Calculated properties

r2SCAN+rVV10 with HSE06 band edges predicts that cubic NaBr(100) covered by tetragonal Ba<sub>2</sub>Nb<sub>5</sub>O<sub>9</sub>(001) (remark: this method failed a lab check: a barrier's change between two metals on one substrate) has an electron injection barrier of 2.53 eV and a hole injection barrier of 2.81 eV.
r2SCAN+rVV10 with HSE06 band edges gives Fm-3m NaBr(110) on R-3m NaErS2(10-14) (remark: 4f levels left out) a valence band offset ΔE<sub>v</sub> (positive if lower in the substrate) of -1.44 eV and a conduction band offset ΔE<sub>c</sub> (positive if lower in the substrate) of 0.763 eV.
r²SCAN predicts that Co<sub>3</sub>Ni<sub>5</sub> [P2/m, no. 10] has a crystallographic density D<sub>x</sub> of 9.22 g/cm^3, a ΔE vs. competing phases of 17 meV per atom, an E<sub>coh</sub> of 4.68 eV per atom and a N(E<sub>F</sub>) of 0.89 per eV per atom.
r2SCAN+rVV10 predicts that P63mc BeO(10-10) on R-3m RbSmO2(10-11) has an interface separation energy of 0.269 J m-2, a minimum interfacial distance of 2.78 Å and an interface dipole of 1.16 eV.